{"formula": "TiTaTe4", "sg": "P2/m", "xc": "r2SCAN+rVV10", "shear modulus G [GPa]": 23.1, "Young's modulus [GPa]": 56.0, "Poisson ratio (ν)": 0.22, "theoretical density [g cm⁻³]": 7.46, "bulk modulus B [GPa]": 29.1, "universal elastic anisotropy index": 1.6}
{"formula": "NbMo6Cr", "sg": "Amm2, No. 38", "xc": "r²SCAN", "shear modulus G [GPa]": 114, "Young's modulus [GPa]": 296, "Poisson ratio (ν)": 0.30, "theoretical density [g cm⁻³]": 9.67, "bulk modulus B [GPa]": 243, "universal elastic anisotropy index": 0.37}
{"formula": "CaCu4Si3", "sg": "P4/mmm, No. 123", "xc": "r²SCAN", "shear modulus G [GPa]": 51.6, "Young's modulus [GPa]": 134, "Poisson ratio (ν)": 0.30, "theoretical density [g cm⁻³]": 5.19, "bulk modulus B [GPa]": 110, "universal elastic anisotropy index": 0.28}
{"formula": "Sr2MgSnS5", "sg": "Cmc21, No. 36", "xc": "r²SCAN", "shear modulus G [GPa]": 23.4, "Young's modulus [GPa]": 59.6, "Poisson ratio (ν)": 0.27, "theoretical density [g cm⁻³]": 3.67, "bulk modulus B [GPa]": 41.7, "universal elastic anisotropy index": 0.82}
{"formula": "TiTaVO6", "sg": "P42nm, No. 102", "xc": "r2SCAN+U", "shear modulus G [GPa]": 93.4, "Young's modulus [GPa]": 247, "Poisson ratio (ν)": 0.32, "theoretical density [g cm⁻³]": 6.38, "bulk modulus B [GPa]": 231, "universal elastic anisotropy index": 1.5}
{"formula": "Rh3Bi", "sg": "Pm-3m", "xc": "r²SCAN", "shear modulus G [GPa]": 94.3, "Young's modulus [GPa]": 244, "Poisson ratio (ν)": 0.30, "theoretical density [g cm⁻³]": 13.4, "bulk modulus B [GPa]": 201, "universal elastic anisotropy index": 0.17}
{"formula": "C8H2O4Cl4", "sg": "P21/c, No. 14", "xc": "r2SCAN+rVV10", "shear modulus G [GPa]": 9.1, "Young's modulus [GPa]": 22.3, "Poisson ratio (ν)": 0.22, "theoretical density [g cm⁻³]": 2.08, "bulk modulus B [GPa]": 11.9, "universal elastic anisotropy index": 4.1}
{"formula": "HfCu2As2", "sg": "P-3m1", "xc": "r²SCAN", "shear modulus G [GPa]": 47.6, "Young's modulus [GPa]": 126, "Poisson ratio (ν)": 0.33, "theoretical density [g cm⁻³]": 8.94, "bulk modulus B [GPa]": 121, "universal elastic anisotropy index": 0.64}
{"formula": "CaAlSn", "sg": "P63/mmc, No. 194", "xc": "r²SCAN", "shear modulus G [GPa]": 33.5, "Young's modulus [GPa]": 81.2, "Poisson ratio (ν)": 0.21, "theoretical density [g cm⁻³]": 3.96, "bulk modulus B [GPa]": 44.2, "universal elastic anisotropy index": 0.29}
{"formula": "NbNi5", "sg": "Cmmm, No. 65", "xc": "r²SCAN", "shear modulus G [GPa]": 93.5, "Young's modulus [GPa]": 246, "Poisson ratio (ν)": 0.32, "theoretical density [g cm⁻³]": 9.29, "bulk modulus B [GPa]": 226, "universal elastic anisotropy index": 0.56}
{"formula": "Ba3SrIr", "sg": "Cc", "xc": "r2SCAN+rVV10", "shear modulus G [GPa]": 6.7, "Young's modulus [GPa]": 16.8, "Poisson ratio (ν)": 0.25, "theoretical density [g cm⁻³]": 4.64, "bulk modulus B [GPa]": 11.1, "universal elastic anisotropy index": 0.70}
{"formula": "Ca3HfPt4", "sg": "P4/mmm, No. 123", "xc": "r²SCAN", "shear modulus G [GPa]": 33.2, "Young's modulus [GPa]": 88.8, "Poisson ratio (ν)": 0.34, "theoretical density [g cm⁻³]": 11, "bulk modulus B [GPa]": 91.6, "universal elastic anisotropy index": 0.67}